DFT results

Q: What does MS0 give for PbRhCl6 (R-3m)?
A: The atomic volume is 32.5 Å³/atom.

Task: estimate the mTASK result for rhombohedral At2KNaSe6 (#146).
Answer: calculated minimum direct energy gap 1.786 eV

Q: What does HSE06+D3 give for orthorhombic carbon subsulfide (C3S2) (#64)?
A: The calculated minimum direct energy gap is 2.898 eV.

Q: What does PET-OMat-S (machine-learned potential) give for orthorhombic AlB2InSb4 (#25)?
A: The lowest ω_opt(Γ) (< 0 if imaginary) is 42.64 cm-1.

Task: estimate the r2SCAN+SOC result for monoclinic Br4InK2Tl (#10).
Answer: atomic volume 36.6 Å³/atom

Task: estimate the DFT (PBEsol) result for tetragonal LaPdSiZn2 (#107).
Answer: single-crystal elastic constant C33 142.9 GPa, single-crystal elastic constant C44 47.21 GPa, polarization-averaged intraband plasma energy 5.144 eV, Drude ħω_p (ab-plane component) 5.135 eV, Drude plasma energy ħω_p along the c axis 5.162 eV and ρ0λ averaged over transport directions 12.76 10⁻¹⁶ Ω m²

Measurements on BaGe2 (orthorhombic, Pnma) find a band gap of 1.0 eV.
Q: What does HSE12s give for trigonal barium digermanide (BaGe2) (#164)?
A: The calculated VBM–CBM gap is 0.00 eV.

Q: What does LAK give for trigonal CaCu2ScSi2 (#164)?
A: The atomic volume is 18.0 Å³/atom.